## orthorhombic copper germanium telluride [Imm2, no. 44], at T = 300 K
r2SCAN+rVV10 results
remark: metallic, and in good metals electrons carry most of the heat; the lattice part leaves out scattering by electrons, so may be too high
electronic thermal conductivity at 300 K from the Wiedemann–Franz law (PBEsol+SOC): 9.8 W/m-K
lattice thermal conductivity (κ_l) along [100]: 9.8 W/m-K
κ_ph ∥ b: 10 W/m-K
lattice thermal conductivity along [001]: 9.4 W/m-K
observed: Cu2GeTe3 (phase not stated): thermal conductivity = 13 W/(m K) (sample with excess Te), thermal conductivity = 13 W/(m K) (polycrystal, 298 K)

## ZnSb2O6 [P42/mnm], at 300 K
DFT (r2SCAN) results
κ_L along a in a single 100 nm grain: 11 W/m-K
κ_L along b in a single 100 nm grain: 11 W/m-K
intragranular κ_lat along the c axis (grain size 100 nm): 10 W/m-K

## trigonal CaAs₂O₆ [P3̄1m, no. 162], at T = 600 K
DFT (r2SCAN) results
lattice thermal conductivity: 8.0 W/m-K
isotopically pure κ_ph: 8.0 W/m-K
lattice thermal conductivity of a polycrystal with 100 nm grains: 6.4 W/m-K
phononic thermal diffusivity: 2.5 mm²/s
C_V: 3.24 MJ/(m³ K)
heat-capacity-weighted mean anharmonic linewidth relative to frequency (%): 1.9

## hexagonal CuRhO₂ [P6₃/mmc, no. 194]
DFT (r2SCAN) results
average vibrational frequency of the copper atoms: 165 cm^-1
average vibrational frequency of the rhodium atoms: 260 cm^-1
average vibrational frequency of the oxygen atoms: 531 cm^-1

## CdAs2 [I4122]
r2SCAN+rVV10 results
linear thermal expansion coefficient α_a at 300 K: 8.6 ppm/K
b-axis CTE at 300 K: 8.6 ppm/K
lattice thermal expansion coefficient (1/c)(dc/dT) at 300 K: 7.4 ppm/K

## tetragonal InSnMoO₆ [P4₂nm, no. 102]
hybrid DFT (HSE06) results
optical dielectric constant: 5.00
RI: 2.24
refractive index anisotropy (Δn): 0.139
sub-bandgap reflectance: 0.146
electronic dipole polarizability: 14.8 Å³ per formula unit

## rhombohedral Rb₂Pb(SeO₄)₂ [R3̄m, no. 166], n-type carriers
HSE06 with spin–orbit coupling results
thermopower S with 1e+18 carriers/cm³ at 300 K: -495 μV/K
thermopower S with 1e+19 carriers/cm³ at 300 K: -300 μV/K
thermopower S with 1e+20 carriers/cm³ at 300 K: -128 μV/K
thermopower S with 1e+21 carriers/cm³ at 300 K: -48 μV/K

## trigonal Y₉In₃N₂ [P3̄m1, no. 164]
DFT (r2SCAN) results
average linear thermal expansion coefficient at 100 K: 8.2 ppm/K
average linear thermal expansion coefficient at 200 K: 10.8 ppm/K
average linear thermal expansion coefficient at 300 K: 11.6 ppm/K
average linear thermal expansion coefficient at 400 K: 11.9 ppm/K
average linear thermal expansion coefficient at 500 K: 12.1 ppm/K
average linear thermal expansion coefficient at 700 K: 12.3 ppm/K

## WMo3Se8 [P-6m2], at 300 K
r2SCAN+rVV10 results
median heat-carrier speed in the least thermally conductive direction: 1.4 km s⁻¹
τ_median of heat carriers along the axis of smallest κ: 140 ps

## CuAu-I ordered InGaAs₂ [P4̄m2, no. 115], n-type carriers
HSE06 with spin–orbit coupling results
maximum power factor per unit relaxation time (PF/τ) at 300 K: 0.79 ×10¹⁰ W/(m K² s)
maximum power factor per unit relaxation time (PF/τ) at 600 K: 2.5 ×10¹⁰ W/(m K² s)
maximum power factor per unit relaxation time (PF/τ) at 900 K: 7.5 ×10¹⁰ W/(m K² s)

## BaSmCuS3 [Cmcm]
DFT (r2SCAN) results
optical dielectric constant: 6.11
ionic part of the relative permittivity: 8.56
RI: 2.47
refractive index anisotropy (Δn): 0.186
sub-bandgap reflectance: 0.180
electronic dipole polarizability: 21.6 Å³ per formula unit

## tetragonal CuAlGeS₄ [I4̄, no. 82]
DFT (r2SCAN) results
remark: signs depend on the cell's orientation
ionic contribution to the electro-optic coefficient r63: -1.00 pm/V
ionic contribution to the electro-optic coefficient r41: -0.68 pm/V
ionic contribution to the electro-optic coefficient r13: 0.03 pm/V
ionic contribution to the electro-optic coefficient r51: 0.27 pm/V